Within r2SCAN+rVV10, the etch step *Ti + *OH + HF(g) + NH3(g) → *Ti-F + H2O(g) + NH3(g) (HF turning OH into H2O, with NH3 as the proton's relay, with its F going to Ti) on hydroxylated tetragonal SrTiO$_{3}$(001), SrO-terminated, with 3.3 OH bridging two Sr and 3.3 lattice OH per nm² (1.21 nm² surface cell) (remark: the surface is metastable, as it has a lower form) is found to have a bond distance of the new Ti–F bond in the final state of 2.12 Å.